DFT results

Crystal, Symmetry, Case, Theory, Remark, Result
RbBrF2, P63/mmc, +1.5% shear strain between [0001] and [1-100], LDA, -, energy relative to the unstrained cell -0.040 meV/atom; shear stress -0.041 GPa
Cu1 Ge1 P2, I-42d, ε_biax = -1% in the (001) plane, PET-OMat-S (machine-learned potential), -, "energy relative to the unstrained cell 0.974 meV/atom; mean in-plane stress, positive in tension -0.806 GPa"
thortveitite-type In2Si2O7, -, -0.8% [010] uniaxial strain, r²SCAN, -, "energy relative to the unstrained cell 0.339 meV/atom; uniaxial stress, positive in tension -1.128 GPa"
KNa2ZnH5, Immm, "-1.5% biaxial strain in the (001) plane, other dimensions held", PBEsol+D3, -, "energy relative to the unstrained cell 2.208 meV/atom; mean in-plane stress, positive in tension -1.313 GPa"
alpha-Sb2Te3, -, -0.8% [1-100] uniaxial strain, SCAN+rVV10, -, "energy relative to the unstrained cell 0.359 meV/atom; uniaxial stress, positive in tension -0.437 GPa"
4H-ZnS, P63mc, "+2% strain along [11-20], no Poisson relaxation", r²SCAN, -, "energy relative to the unstrained cell 3.074 meV/atom; uniaxial stress, positive in tension 2.474 GPa"
alpha-PbO, -, +0.8% [100] uniaxial strain, LDA, -, "energy relative to the unstrained cell 0.043 meV/atom; uniaxial stress, positive in tension 0.084 GPa"
La3Ga2 intermetallic, I4/mmm, ε_biax = +3% in the (001) plane, SCAN+rVV10, doubtful, energy relative to the unstrained cell 5.727 meV/atom